Calculated properties

According to r2SCAN+rVV10, a C atom (in C4H10O2Sb; bonded to 3 H and C; one of 2 alike) of the adsorbed product of the step Si-H* + Sb(OEt)3 → Si-Sb(OEt)2* + EtOH on Si(100)-(2×1), with one H on each dimer atom (coverage 0.85 per nm²) (remark: the product may have lower forms) has a carbon–hydrogen bond length of 1.09 Å, a bonded C–C distance of 1.51 Å and a height z (z = 0 at the top heavy atom of the adsorbate-free surface) of 4.0 Å.

At the DFT-r2SCAN level, a Ga atom (bonded to 4 O; 2.31 Å from the defect) at interstitial H (charge -1; as a hydroxyl; nearest metals Ga at 2.3 Å, Zn at 2.5 Å, Zn at 3.0 Å, In at 3.2 Å and Zn at 3.4 Å) in amorphous In-Ga-Zn-O (In:Ga:Zn = 1:3:2) (remark: such values missed their lab check; a learned potential made the glass; metals trap two of the electrons, and in HSE06 such forms are almost never as stable as charge +1) shows a gallium-71 quadrupolar coupling C_Q of 6.4 MHz and an electric field gradient asymmetry parameter of 0.54.

At the DFT-r2SCAN level, AlAs (F4̄3m, cubic) (pulled along [111] under a steady isostatic pressure of 4 GPa, otherwise free to deform, stress and strain zeroed after pressurization) shows a transverse strain along [11̄0] at 1% tensile strain of -0.2 %, a transverse strain along [11̄0] at 2.5% tensile strain of -0.6 %, a transverse strain along [11̄0] at 5% tensile strain of -1.0 %, a transverse strain along [11̄0] at 7.5% tensile strain of -1.5 %, a transverse strain along [11̄0] at 10% tensile strain of -1.8 % and a transverse strain along [11̄0] at 12.5% tensile strain of -2.1 %.

At the DFT-HSE06 level, the indium–hydrogen complex (In_{Ga}–Hᵢ) in alpha-GaN (lowest-energy configuration for each charge state) (remark: not checked against measurements) shows a ΔE^f (q = -1, E_F = E_v, hydrostatic, ΔV/V_0 = -1.5%) of 211 meV, a ΔE^f (q = -1, E_F = E_v, hydrostatic, ΔV/V_0 = +1.5%) of -206 meV, a strain-induced shift in formation energy under -2% in-plane biaxial strain on (001), q = -1, E_F = E_VBM of 299 meV, a strain-induced shift in formation energy under +2% in-plane biaxial strain on (001), q = -1, E_F = E_VBM of -446 meV, a strain-induced shift in formation energy for the lowest-energy defect orientation, uniaxial stress along [100], -1% strain, q = -1, E_F = E_VBM of 8 meV and a strain-induced shift in formation energy for the lowest-energy defect orientation, uniaxial stress along [100], +1% strain, q = -1, E_F = E_VBM of -92 meV.

According to DFT-HSE06, the lanthanum–tin complex (La_{Hf}–Sn_{Hf}) in monoclinic HfO₂ (charge 0, spin 1/2, about C1 symmetry, nucleus: O with 1 Sn at 2.00 Å, 1 Hf at 2.09 Å, 1 O at 2.14 Å and 1 La at 2.41 Å, 2.14 Å from the atom with the most spin) has an isotropic ¹⁷O hyperfine constant A_iso of -54.4 MHz, an electron–nuclear dipolar coupling constant T for ¹⁷O (A∥ = A_iso + 2T) of -61.8 MHz, a ¹⁷O NQCC of 6.03 MHz, an asymmetry parameter η of 0.61, a spin-up minus spin-down electron count in the atom's Voronoi cell of 0.370 electrons and a local s-channel spin population (PAW-sphere projection) of 0.009 electrons.

According to LAK on r2SCAN geometries, an In atom (neighbours O at 2.09, 2.10, 2.20 and 2.25 Å; H at 1.75 Å; nearest metal In at 3.18 Å; 1.75 Å from the defect) at an O vacancy holding one H (charge -1; as H on metal; the missing O was bonded to 4 In; nearest metals In at 1.6 Å, In at 2.0 Å, In at 2.3 Å, In at 2.7 Å and In at 3.8 Å) in amorphous In-Ga-Zn oxide (In:Ga:Zn = 4:1:1) (remark: such values missed their lab check, which had only other elements; a learned potential made the glass; it may ionize in a larger cell; metals trap two of the electrons, and in HSE06 such forms are almost never as stable as charge +1) has a nuclear quadrupole interaction constant C_Q(¹¹⁵In) of -341 MHz and an electric field gradient asymmetry parameter of 0.65.

At the r2SCAN+rVV10 level, the etch step CH3F(g) → CH3 (on 1 O) + F (on 1 Al) (CH3F breaking its C-F bond) on bare (11̄02)-oriented α-Al₂O₃ surface (supercell cross-section 1.22 nm²) shows an E_HOMO − E_vac of the slab before reaction of -6.57 eV, a lowest unoccupied level of the slab relative to the vacuum level before reaction of -1.81 eV and a dipole change Δμ per cell along the outward surface normal (TS minus starting surface) of 0.17 e Å.

According to ωB97X-D3(BJ), the gas-phase reaction Mo(MeCp)(CO)2(NO) + SiH(OSiH3)3 → MoH(CO)2(NO) + Si(OSiH3)3(cyclo[C(CH3)CHCHCHCH]) (second reactant: a molecular model of a hydride; surface modeled: silica) has a d(Mo–H) of the new bond in the first product of 1.79 Å, a Mayer bond order between the newly bonded Mo and H atoms in the first product of 0.90, a Hirshfeld stockholder charge on the first product's molybdenum atom of 0.47 e, a newly formed Si–C bond distance in product 2 of 1.88 Å, a Mayer bond order of the new Si-C bond in the second product of 0.92 and a Hirshfeld net atomic charge on the silicon atom at the site of reaction in the second product of 0.55 e.

At the LAK ΔSCF on r2SCAN geometries level, an added C atom (bonded to 3 W at 2.03 to 2.54 Å and 2 Hf at 2.23 to 2.36 Å; 1.5 Å outside the electrode's outer plane) at C on O's site (1.5 Å outside the electrode's outer plane) in a stack of W(110)/m-HfO₂(010)/W(110) MIM structure with 5.6 added oxygen atoms per nm² (remark: atoms' shifts narrowly missed their lab check; one small model of the interface; the oxide's binding energies are probably too high) shows a C 1s CEBE (zero at E_F, scale calibrated to one measured line) of 282.18 eV.

According to TASK on r2SCAN geometries, Zn₂SnO₄ (P₄₁₂₂) with a 3.12% Mo fraction on the Zn sublattice (7.7×10²⁰ cm⁻³) (ordered neutral dopants, site CN = 6 (O neighbors), undoped-host lattice (r2SCAN), w/o SOC) (remark: not checked against measurements) has a Mo d-band center (majority spin, in the conduction band) relative to the valence band maximum of 5.79 eV, a lower band edge of the majority-channel Mo d resonance in the conduction band with respect to the VBM of 5.59 eV, an upper band edge of the majority-channel Mo d states in the conduction band relative to the VBM of 6.04 eV, an occupation of the majority-spin Mo d level in the conduction band of 0.0 % and a localisation on the Mo atom of the majority-spin Mo d band in the conduction band of 38 %.

According to HSE06 on r2SCAN+rVV10 geometries, Sc- and V-codoped o-HfO₂ (Pca2₁), Sc at 9.38% and V at 9.38% of the cation sublattice (unstressed, one Hf₂₆Sc₃V₃O₆₄ SQS, uniform polarization inversion, polar → tetragonal → reversed polar) (remark: not checked against measurements; the tetragonal structure is distorted) has a barrier height for polarization switching of 49.0 meV per formula unit.

At the RPBE//rev-vdW-DF2 level, dissociation of adsorbed CH₃OH into adsorbed CH₃ and OH on Rh(211) with 1.7 cyclopentadienyl (Cp) per nm² already adsorbed (cell cross-section 1.78 nm^2) (remark: not checked against measurements; the search may have missed a lower arrangement of the layer) shows a ΔE of reaction with adsorbates at infinite separation of -0.92 eV.

According to ωB97X-D3(BJ), the entrance-channel complex of the protolysis WBr₅(g) + (CH₃)₂NNH₂(g) → W(CH₃N(CH₃)NH)Br₄(g) + HBr(g) (S = 1/2) has a S − S(separated reactants) at 298 K and 1 bar of -200.7 J/(mol K), a sum of Hirshfeld charges on the atoms of the first reactant of -0.52 e and a net spin population on the first reactant fragment of 0.97.

According to LC-ωPBE-D3(BJ)/SMD//B3LYP-D4, the reaction of aqueous HF₂⁻ and NH₄⁺ with Si(SiH₃)(OH)₂-H that breaks its Si-H bond (a cluster representing silicon) (associative reaction path, 1 M etchant as a preformed complex, 3 added explicit waters) (remark: this method missed its lab check) has a ΔG_RC relative to isolated reactants (T = 25 °C) of 18.5 kJ/mol, a Gibbs free energy change at 25 °C from the separated reactants to transition state 1 (Si-F bond-forming step) of 50.2 kJ/mol, a Gibbs free energy of the intermediate (adduct) relative to the separated reactants at 25 °C of 36.1 kJ/mol, a TS2 free energy referenced to the infinitely separated reactants (Si–H bond rupture and 2-fold H transfer, 25 °C) of 70.0 kJ/mol and a free energy of the product complex with respect to the isolated reactants at 25 °C of -81.2 kJ/mol.

At the rev-vdW-DF2 on r2SCAN+rVV10 geometries level, the reaction Si-O + H2 → Si-H + H-O of one molecule with one Si-O bond in a-Al₂SiO₅ (for cleavage of an individual 1.57 Å Si–O bond chosen for a low-lying transition state, target Si bearing 4 O, departing O shared by 1 Si and 1 Al, bridging angle 147°) (remark: not checked against measurements; a learned potential made the glass; the search is unsure in glasses with a metal) shows an insertion energy of the intact molecule from the gas phase to a site beside the bond in the empty glass of 0.12 eV.

At the r2SCAN+rVV10 level, a Cl atom (bonded to Al, and to Ta of the surface) of intact adsorbed AlMe2Cl on distorted, bare (100) slab of cubic TaN (coverage 0.65 × 10¹⁴ cm⁻²) (remark: the thin slab distorts; the surface is metastable, as it has a lower form) shows a chlorine–aluminum bond length of 2.27 Å, a distance from adsorbate Cl to the bonded surface Ta atom of 2.61 Å and a height z (z = 0 at the top heavy atom of the adsorbate-free surface) of 2.0 Å.